| Compound | Symmetry | Method | Result |
|---|---|---|---|
| CsBiSeTe | R3m, rhombohedral | mBEEF | volume 38.3 A^3/atom |
| Cd2HgZn3Se6 | P3m1 | r²SCAN | enthalpy of formation -0.69 eV atom⁻¹ |
| CaTi2O4-type MgAl₂O₄ | - | GAM | theoretical smallest direct gap 4.996 eV |
| Sr2CoAuP2 | P-6m2 | r²SCAN | enthalpy of formation -0.82 eV atom⁻¹ |